cassiterite (SnO2) | PBEsol | E − E(Fddd): -482.1 meV/atom